Simulation summary

O3-type NaCoO₂ was studied in GGA-PBEsol, where its average volume per atom equals 9 Å^3/atom. Within GGA-PBEsol, Cs₂AgInCl₆ double perovskite (Fm3̄m, #225) (biaxial ε_∥ = +1.5%, (001) plane) is found to have an average electron effective mass of 0.27 m₀. orthorhombic Tm₆Ni₂Sn (Immm, #71) was studied in GGA-PBE, where its a equals 9.162 Å, its b-axis length equals 9.518 Å and its unit-cell parameter c equals 10.03 Å. A sheet of GeSc2Se4 (-0.75% biaxial strain in its plane) was studied in HSE (remark: doubtful), where its CBM depth below vacuum equals 4.7 eV. Within PET-OMAD-S (machine-learned potential), Pd2Ge (P63/mmc) (at 6 GPa) is found to have an average volume per atom of 14 Å^3/atom. Within r²SCAN, orthorhombic AgCu₅Sn₂ (Pmm2, #25) (biaxial ε_∥ = +0.8%, (001) plane) is found to have an average volume per atom of 15 Å^3/atom. monoclinic VMnAg₅ (Cm, #8) (strained +3.38% in shear between [010] and [001]) was studied in GGA-PBE (remark: not the ground state), where its magnetization M equals 1.0 μB/atom. InGa5As6 (P3m1) was studied in GFN1-xTB (tight binding), where its C44 equals 20.22 GPa, its ν_VRH equals 0.305, its empirically estimated Vickers hardness equals 3.989 GPa, its polycrystalline longitudinal sound velocity equals 4.253 km s⁻¹, its transverse sound velocity v_t of the polycrystalline aggregate equals 2.251 km s⁻¹ and its Debye temperature (elastic) equals 258.9 K. Within GFN1-xTB (tight binding), rhombohedral In₄P₂AsBi (R3m, #160) is found to have an average volume per atom of 30 Å^3/atom. trigonal Mn₂Fe₂Nb₂O₉ (P3̄c1, #165) was studied in PBE+U, where its a equals 5.320 Å and its unit-cell parameter c equals 14.55 Å. Within r2SCAN+rVV10, trigonal V₃ReS₄Se₄ (P3m1, #156) (pressure: 4 GPa) is found to have a near-Fermi-level density of states (DOS, window half-width ≈ 0.4 eV) of 0.397 states/eV per atom, a spin polarization near the Fermi level of -17.38 % and a largest atomic spin magnetic moment of 0.930 μ_B. Within GGA-PBEsol, tetragonal Bi₂RuScO₆ (P4/mmm, #123) is found to have an E_f of -1.5 eV/atom. Within GGA-PBEsol, tetragonal ordered Ba₀.₅Ca₀.₅TiO₃ (P4/mmm, #123) (uniaxial strain ∥ [001]: -2%) is found to have a mean transverse normal strain of 0.495 %. hexagonal ordered Mg₀.₅Zn₀.₅O (P6̄m2, #187) was studied in MACE-MPA-0 (machine-learned potential), where its average volume per atom equals 12 Å^3/atom. Within r²SCAN, SnSi9 (I-4) (on the lattice of GeSi9) (remark: without LO-TO splitting) is found to have an ω_max(Γ) of 531 1/cm. Within PBE+U, orthorhombic CuMnAsO₄ (Pnma, #62) is found to have an E_f of -1.5 eV/atom.